| formula | symmetry | case | functional | remark | result |
|---|---|---|---|---|---|
| ZrSiO4 | I41/amd | F on O's site next to interstitial H, charge -1, spin 1/2, about C1 symmetry, nucleus: Si with 1 H at 1.46 Å, 3 O at 1.65 to 1.68 Å and 1 F at 1.96 Å, 3.63 Å from the atom with the most spin | HSE06 | the isotropic part lacks core polarization | ²⁹Si A-tensor principal component of least magnitude -60.9 MHz; ²⁹Si principal hyperfine coupling constant (intermediate in magnitude) -61.1 MHz; largest-magnitude principal value of the ²⁹Si hyperfine tensor -66.5 MHz |
| clean W(110) surface | - | C atom (bonded to 3 H and C; one of 3 alike) of intact adsorbed GaEt3, surface coverage 0.88 nm⁻² | RPBE ΔSCF on r2SCAN+rVV10 geometries | not checked against measurements; at best metastable, as a reacted form is lower | ΔBE (C 1s, adsorbate-free surface WF added) vs. C bonded to 3 H and C in TEGa gas -1.03 eV |
| 4H-SiC | - | C(i)-C(i) pair, spin state with total moment 1 μB for defect charge +1 and 0 μB for defect charge 0 | HSE06 | from an extrapolated curve; such barriers missed their lab check, and real ones can be far lower | classical barrier for hole capture at charge state 0 (configuration-coordinate diagram) 0.05 eV |
| AlBr on the Al-terminated (110) surface of D0₂₃ ZrAl3 | - | - | r2SCAN+rVV10//rev-vdW-DF2 | the same calculation in rev-vdW-DF2 missed its lab check; some starts fell apart, so it may be short-lived | adsorption energy (negative values indicate binding) -2.38 eV; formation energy relative to Al(s), HBr(g) and H2(g) -1.63 eV |
| a free-standing (001) film of 2 cation layers cut from tetragonal (P42/nmc) Hf0.5Zr0.5O2 | - | indexed on a 3.6 × 3.6 × 5.2 Å cell, Hf and Zr in alternate planes, with 2 H2O taken up on each face per 26 Å² cell | r2SCAN+rVV10 | not checked against measurements; it may have no barrier to the lower form; sensitive to the arrangement of H; only metastable | mean d(cation–H2O) for H2O bonded to 2 cations on the face with lower E_vac 2.38 Å; mean Bader charge on H2O coordinated to 2 cations on the lower-vacuum-level side 0.00 e |
| shorted Al0.75Y0.25N thin-film capacitor (wurtzite structure, (0001) orientation) with ZrB2(0001) electrodes terminated by zirconium | - | 8 cation planes thick, ordered alloy with zigzag chains of the rarer cation, AlB2-type ZrB2 strained to fit the film, abrupt single-domain model, at the interface that the polarization points away from | r2SCAN+rVV10 | not checked against measurements; the electrode is strained by up to 5.6% | number of contacts from film Y to electrode Zr, normalized by interface area 8.1 per nm²; shortest distance from a film yttrium atom to an electrode zirconium atom 3.15 Å; mean separation of film Y and electrode Zr atoms in contact across the interface 3.21 Å |
| cubic RuSi | Pm-3m | vacancy-mediated Sn diffusion, substituting for Si, as a complex with a vacant Si site | RPBE on r2SCAN geometries | the same calculation in r2SCAN missed its lab check | activation energy of diffusion at a fixed vacancy concentration 1.99 eV |
| clean m-HfO2(001) | - | O atom (bonded to C, and to Hf of the surface) of intact adsorbed CO, surface coverage 0.95 nm⁻² | r2SCAN+rVV10 | the surface is metastable, as it has a lower form; a bond of the surface opens | length of the O–C bond 1.27 Å; O(adsorbate)-Hf(surface) bond distance 2.10 Å; vertical distance above the highest heavy atom of the adsorbate-free surface 0.5 Å |
| In-Ga-Zn oxide (amorphous, 3:2:1 metal atomic ratio) | - | O atom (bonded to 2 In and 2 Ga; 3.65 Å from the defect) at an O vacancy (charge +2; the missing O was bonded to 1 In and 2 Ga; nearest metals In at 2.2 Å, Ga at 2.4 Å, Ga at 3.2 Å, In at 3.7 Å and Ga at 3.8 Å) | r2SCAN | not checked against measurements; a learned potential made the glass; without the cell's charged background, about 0.2 eV higher per unit of positive charge; with the core hole its sign may differ | initial-state O 1s binding energy relative to the average for oxygen in the defect-free film 0.65 eV; initial-state O 1s core-level shift (CLS) from the same atom's binding energy in the pristine structure 0.18 eV |
| orthorhombic Nb5B6 | Cmmm | a < b setting | r2SCAN | not checked against measurements | Sharvin conductance per unit area through the (111) plane 0.584 ×10¹⁵ S/m²; mean ballistic G/A, averaged over all planes 0.596 ×10¹⁵ S/m² |
| InF3(01-12) | - | reaction In(NMe3)* + NMe3(g) → In(NMe3)2* at a top In atom (originally bonded to 6 F), 1.17 nm² cell | rev-vdW-DF2//r2SCAN+rVV10 | not checked against measurements; a state may be metastable | reaction energy for uptake of the ligand 0.34 eV |
| cubic GaSb | - | point defect H(i), charge +1, C3v symmetry, local vibrational mode: the highest of 2, mainly a stretch of Sb-H | PBEsol at r2SCAN's lattice | rough, as the stretch pulls hard on its neighbours | harmonic vibrational frequency (64-site supercell, single k-point) 1689 cm⁻¹ |